Task: estimate the HSE06 result for Hf on Ce's site in ceria (CeO2) [Fm-3m] (with the pure elements as reservoirs) (remark: a hybrid suits this metal reservoir poorly; not checked against measurements).
Answer: formation energy E_f of the defect with charge +3 for a Fermi level at the top of the valence band -2.82 eV and formation energy E_f of the defect with charge +2 for a Fermi level at the top of the valence band -1.88 eV

Task: estimate the r²SCAN with HSE06 band edges result for a Li atom occupying a Zn lattice site in ordered ZnSe0.25S0.75 [No. 215] (ordered alloy, under the most favorable growth conditions for the defect, Δμ_Li = -2.15 eV and Δμ_Zn = -1.7 eV relative to the elemental phases) (remark: not checked against measurements).
Answer: formation energy E_f of the defect with charge +1 for a Fermi level at the top of the valence band 1.33 eV, formation energy E_f of the defect with charge 0 for a Fermi level at the top of the valence band 1.16 eV, formation energy E_f of the defect with charge -1 for a Fermi level at the top of the valence band 1.52 eV and E_form (EF at midgap) 0.00 eV

Q: What does r²SCAN+rVV10 with HSE06 band edges give for the Ti interstitial in zinc-blende cadmium telluride [No. 216] (under the most favourable growth conditions for the dopant, Δμ_Ti = -0.69 eV relative to the elemental phase) (remark: a lower state may be missing; the defect may not keep this charge in a larger cell; an unsure finite-size correction; not checked against measurements)?
A: The formation energy E_f of the defect with charge +4 for a Fermi level at the top of the valence band is -0.17 eV.

Task: estimate the r²SCAN with HSE06 band edges + a polaron self-interaction correction result for Ba on Sc's site in cubic Sc2O3 [Ia-3] (on the 8a site with 6 O neighbours at a mean 2.12 Å, in the growth that favours it most, with chemical potentials relative to the elements of -4.81 eV for Ba and -8.01 eV for Sc) (remark: not converged with the cell's size; not checked against measurements).
Answer: formation energy E_f of the defect with charge 0 for a Fermi level at the top of the valence band 3.73 eV

Task: estimate the r²SCAN with HSE06 band edges result for a Sn atom occupying a Si lattice site in zirconium orthosilicate [No. 141] (under the most favourable growth conditions for the dopant, Δμ_Sn = -3.41 eV and Δμ_Si = -7.11 eV relative to the elemental phases) (remark: not converged with the cell's size; not checked against measurements).
Answer: formation energy E_f of the defect with charge 0 for a Fermi level at the top of the valence band 2.53 eV, formation energy E_f of the defect with charge -1 for a Fermi level at the top of the valence band 7.82 eV, formation energy E_f of the defect with charge -2 for a Fermi level at the top of the valence band 12.85 eV and E_form (EF at midgap) 2.53 eV

Task: estimate the r²SCAN+rVV10 with HSE06 band edges result for the Pt interstitial in wurtzite cadmium selenide [No. 186] (under the most favourable growth conditions for the dopant, Δμ_Pt = -0.08 eV relative to the elemental phase) (remark: a lower state may be missing; an unsure finite-size correction; not checked against measurements).
Answer: formation energy E_f of the defect with charge +4 for a Fermi level at the top of the valence band 1.64 eV

Q: What does r²SCAN with HSE06 band edges give for the Ar interstitial in ordered Ga0.25Al0.75P [No. 215] (atomically ordered alloy, growth limit most favourable to defect formation, argon chemical potential of 0 eV measured from the element) (remark: a lower state may be missing; an unsure finite-size correction; not checked against measurements)?
A: The formation energy E_f of the defect with charge +3 for a Fermi level at the top of the valence band is 4.89 eV.

Q: What does r²SCAN with HSE06 band edges + a polaron self-interaction correction give for a Sr atom occupying a Ga lattice site in ordered Ga0.125Al0.875N [No. 8] (ordered alloy, under the most favorable growth conditions for the defect, Δμ_Sr = -1.28 eV and Δμ_Ga = -0.27 eV relative to the elemental phases) (remark: not converged with the cell's size; not checked against measurements)?
A: The formation energy E_f of the defect with charge 0 for a Fermi level at the top of the valence band is 5.11 eV.

Q: What does r²SCAN with HSE06 band edges give for As on O's site in Zn2SnO4 [P4122] (on the 8d site with 3 Zn + 1 Sn neighbours at a mean 2.04 Å, in the growth that favours it most, with chemical potentials relative to the elements of 0 eV for As and -2.62 eV for O) (remark: a lower state may be missing; not checked against measurements)?
A: The formation energy E_f of the defect with charge +1 for a Fermi level at the top of the valence band is 1.09 eV, the formation energy E_f of the defect with charge 0 for a Fermi level at the top of the valence band is 3.24 eV and the formation energy E_f of the defect with charge -1 for a Fermi level at the top of the valence band is 6.22 eV.

Q: What does r²SCAN with HSE06 band edges give for interstitial Mn in cubic SrTiO3 [Pm-3m] (in the growth that favours it most, with chemical potentials relative to the elements of 0 eV for Mn) (remark: a lower state may be missing; an unsure finite-size correction; not checked against measurements)?
A: The formation energy E_f of the defect with charge +7 for a Fermi level at the top of the valence band is -6.02 eV.

Task: estimate the r²SCAN+rVV10 with HSE06 band edges result for interstitial P in Mg3CdTe4 [P-43m] (an ordered alloy, in the growth that favours it most, with chemical potentials relative to the elements of -0.01 eV for P) (remark: a lower state may be missing; the guest may have taken a host atom's site; an unsure finite-size correction; not checked against measurements).
Answer: formation energy E_f of the defect with charge +3 for a Fermi level at the top of the valence band 0.88 eV

Task: estimate the r²SCAN+rVV10 with HSE06 band edges result for a Sn atom occupying a Sb lattice site in ordered Ga0.5Al0.5Sb [No. 115] (ordered alloy, under the most favorable growth conditions for the defect, Δμ_Sn = 0 eV and Δμ_Sb = -0.41 eV relative to the elemental phases) (remark: not checked against measurements).
Answer: formation energy E_f of the defect with charge 0 for a Fermi level at the top of the valence band 0.97 eV, formation energy E_f of the defect with charge -1 for a Fermi level at the top of the valence band 1.00 eV and E_form (EF at midgap) 0.46 eV

Q: What does r²SCAN+rVV10 with HSE06 band edges + a hydrogenic model with r²SCAN's band mass give for the Ag interstitial in ordered AlSb0.75As0.25 [No. 215] (atomically ordered alloy, growth limit most favourable to defect formation, silver chemical potential of 0 eV measured from the element) (remark: a lower state may be missing; not checked against measurements)?
A: The formation energy E_f of the defect with charge 0 for a Fermi level at the top of the valence band is 1.81 eV.

Task: estimate the r²SCAN with HSE06 band edges result for the Pt interstitial in copper(I) oxide [No. 224] (under the most favourable growth conditions for the dopant, Δμ_Pt = -0.71 eV relative to the elemental phase) (remark: a lower state may be missing; not checked against measurements).
Answer: formation energy E_f of the defect with charge 0 for a Fermi level at the top of the valence band 3.16 eV and E_form (EF at midgap) 3.16 eV

Q: What does r²SCAN with HSE06 band edges give for a Pd atom occupying a Ge lattice site in rutile germania [No. 136] (under the most favourable growth conditions for the dopant, Δμ_Pd = -0.08 eV and Δμ_Ge = -3.25 eV relative to the elemental phases) (remark: not checked against measurements)?
A: The formation energy E_f of the defect with charge 0 for a Fermi level at the top of the valence band is 1.09 eV, the formation energy E_f of the defect with charge -1 for a Fermi level at the top of the valence band is 4.37 eV, the formation energy E_f of the defect with charge -2 for a Fermi level at the top of the valence band is 8.49 eV and the E_form (EF at midgap) is 1.09 eV.

Task: estimate the r²SCAN+rVV10 with HSE06 band edges result for a Bi atom occupying a S lattice site in rock-salt lead(II) sulfide (under the most favourable growth conditions for the dopant, Δμ_Bi = 0 eV and Δμ_S = -1.34 eV relative to the elemental phases) (remark: not checked against measurements).
Answer: formation energy E_f of the defect with charge +3 for a Fermi level at the top of the valence band 1.62 eV, formation energy E_f of the defect with charge -1 for a Fermi level at the top of the valence band 1.49 eV and E_form (EF at midgap) 1.09 eV

Task: estimate the r²SCAN with HSE06 band edges + a hydrogenic model with r²SCAN's band mass result for the Na interstitial in ordered In0.25Al0.75As [No. 215] (atomically ordered alloy, growth limit most favourable to defect formation, sodium chemical potential of -0.7 eV measured from the element) (remark: a lower state may be missing; not checked against measurements).
Answer: formation energy E_f of the defect with charge 0 for a Fermi level at the top of the valence band 2.30 eV

Task: estimate the r²SCAN with HSE06 band edges result for a Sc atom occupying an In lattice site in ordered In0.25Al0.75P [No. 215] (ordered alloy, under the most favorable growth conditions for the defect, Δμ_Sc = -2.64 eV and Δμ_In = 0 eV relative to the elemental phases) (remark: the defect may not keep this charge in a larger cell; not checked against measurements).
Answer: formation energy E_f of the defect with charge -2 for a Fermi level at the top of the valence band 7.31 eV

Q: What does r²SCAN+rVV10 with HSE06 band edges give for a Ga atom occupying a Ge lattice site in ordered GeSe0.75S0.25 [No. 2] (ordered-alloy host, defect on the 2i Wyckoff position with 1 S and 2 Se neighbours (mean distance 2.53 Å), growth extreme that favours the defect, μ_Ga − μ_Ga(elemental) = -1.14 eV, μ_Ge − μ_Ge(elemental) = 0 eV) (remark: not checked against measurements)?
A: The formation energy E_f of the defect with charge +1 for a Fermi level at the top of the valence band is 0.88 eV, the formation energy E_f of the defect with charge 0 for a Fermi level at the top of the valence band is 1.17 eV, the formation energy E_f of the defect with charge -1 for a Fermi level at the top of the valence band is 1.65 eV and the E_form (EF at midgap) is 0.92 eV.

Q: What does HSE06 give for the As interstitial in hafnium orthosilicate [No. 141] (each chemical potential set to the energy per atom of the pure element) (remark: a lower state may be missing; an unsure finite-size correction; not checked against measurements)?
A: The formation energy E_f of the defect with charge +5 for a Fermi level at the top of the valence band is -6.37 eV.

Q: What does HSE06 give for a S atom occupying an O lattice site in o-hafnia [No. 29] (substitutional 4a site bonded to 3 Hf and 1 O, mean bond length at the site 2.21 Å, atoms exchanged with the pure elemental phases) (remark: an unsure finite-size correction; not checked against measurements)?
A: The formation energy E_f of the defect with charge +6 for a Fermi level at the top of the valence band is -4.48 eV.

Task: estimate the r²SCAN with HSE06 band edges result for a Bi atom occupying a C lattice site in boron carbide [No. 8] (2a site, 6-fold coordinated by B, average neighbour distance 1.74 Å, at the chemical potentials giving the lowest formation energy, μ_Bi = 0 eV and μ_C = -0.55 eV referenced to the elements) (remark: not converged with the cell's size; the defect may not keep this charge in a larger cell; not checked against measurements).
Answer: formation energy E_f of the defect with charge +2 for a Fermi level at the top of the valence band 6.78 eV

Task: estimate the r²SCAN with HSE06 band edges result for Te on As's site in cubic BAs [F-43m] (in the growth that favours it most, with chemical potentials relative to the elements of 0 eV for Te and 0 eV for As) (remark: not checked against measurements).
Answer: formation energy E_f of the defect with charge +1 for a Fermi level at the top of the valence band 1.36 eV and E_form (EF at midgap) 2.28 eV

Q: What does r²SCAN with HSE06 band edges give for Co on Al's site in rhombohedral LaAlO3 [R-3c] (in the growth that favours it most, with chemical potentials relative to the elements of 0 eV for Co and -5.19 eV for Al) (remark: not checked against measurements)?
A: The formation energy E_f of the defect with charge +1 for a Fermi level at the top of the valence band is -1.35 eV, the formation energy E_f of the defect with charge 0 for a Fermi level at the top of the valence band is 0.01 eV, the formation energy E_f of the defect with charge -1 for a Fermi level at the top of the valence band is 3.27 eV, the formation energy E_f of the defect with charge -2 for a Fermi level at the top of the valence band is 8.02 eV and the E_form (EF at midgap) is 0.01 eV.